DFT-PBEsol predicts that trigonal Nb$_3$WSi$_2$C$_6$ (space group P3m1) has an atomic volume of 12.5 Å³ per atom.
MACE-MPA-0 (machine-learned potential) gives tetragonal HgGeBi$_2$ (space group I$\bar{4}$2d) an atomic volume of 36.6 Å³ per atom.
DFT-r2SCAN predicts that orthorhombic Ti$_2$Cu$_3$Ru (space group Cmmm) has an atomic volume of 13.4 Å³ per atom.
DFT-r2SCAN predicts that tetragonal AgCu$_2$PO$_4$ (space group I$\bar{4}$2m) has an atomic volume of 11.8 Å³ per atom.
DFT-PBEsol gives tetragonal NbRu$_5$CoAl$_5$ (space group I$\bar{4}$m2) (at 6 gigapascals) an atomic volume of 13.0 Å³ per atom.
HISS gives trigonal TaTi$_2$SiC$_4$ (space group P3m1) an atomic volume of 12.5 Å³ per atom.
MEAM (force field) predicts that CoPd2 (space group Immm) has an atomic volume of 13.4 Å³ per atom.
DFT-HSE06 gives tetragonal MgZn$_4$STe$_4$ (space group I$\bar{4}$m2) (+4.5% [110] uniaxial strain) an atomic volume of 28.2 Å³ per atom.
PET-OMat-S (machine-learned potential) predicts that tetragonal V$_2$Co$_4$PtGeSi$_4$ (space group I4mm) (at 10 gigapascals) has an atomic volume of 11.5 Å³ per atom.
DFT-r2SCAN predicts that tetragonal Cd$_2$ZnS$_2$Se (space group I4mm) has an atomic volume of 20.1 Å³ per atom.
DFT-PBEsol predicts that tetragonal Mg$_2$AgAlTe$_4$ (space group I$\bar{4}$2m) (under biaxial strain of -0.5% in the (100) plane) has an atomic volume of 31.5 Å³ per atom.
DFT-r2SCAN predicts that triclinic Hf$_4$CN$_2$ (space group P1) (P1 ordered phase, 25% dissimilar pairs) has an atomic volume of 13.5 Å³ per atom.